Computed values

formula, space group, system, method, remark, result
Ta2Ni3PdAu2, #21, -, SevenNet-0 (machine-learned potential), -, heat of formation -0.24 eV per atom
Ba3Zn4Ge2, C2/m, "neutral B interstitial, 27-atom cell, from the pure elements", LDA, doubtful: it includes the strain energy of another functional's geometry, formation energy 1.81 eV
Co2Pd3Ni4(001), #12, 22.0 Å film, EAM (force field), -, surface energy 1.75 J/m²
Sc2Pd3Al(10-10), #164, 7.8 Å film, HSE, doubtful: it includes the strain energy of another functional's geometry, surface energy 1.48 J/m²